First-principles data

CHCCHCCO adsorbed on Rh(100) by detailed balance with unit sticking on optB88-vdW//rev-vdW-DF2 (remark: the same calculation in rev-vdW-DF2 missed its lab check on binding energies) => log10(k_des/s⁻¹) at 200 °C -39.3, log10(k_des/s⁻¹) at 300 °C -28.9, log10(k_des/s⁻¹) at 400 °C -21.7